compound & case & method & remark & transition-state energy relative to that on the clean surface, both referenced to the gas phase [eV] \\
\hline
reaction chd* → cyclo[CH2CHCHCHCHCH]* + H* on Ru(0001) precovered with 1.9 (MeCp) per nm² & 1.59 nm² cell, chd: 1,3-cyclohexadiene & RPBE//rev-vdW-DF2 & the clean surface's cell may differ in width & 0.83 \\